DFT results

ordered Al<sub>0.5</sub>Ga<sub>0.5</sub>AsN<sub>2</sub> [I-4]; PBEsol; calculated band gap: 0.00 eV
Ca2Ti2SnO8 [C2/m]; HSE06; calculated band gap: 4.75 eV
A15 Ti3Ir [Pm-3n], +2.25% uniaxial strain along [110]; r2SCAN-L; calculated band gap: 0.00 eV [observed: unstrained Ti3Ir (A15, Pm-3n): band gap = 0 eV (a metal, no gap)]
C<sub>16</sub>H<sub>4</sub>F<sub>10</sub>N<sub>4</sub> [P-1], under an applied pressure of 1 GPa; HSE06+D3(BJ); calculated band gap: 3.25 eV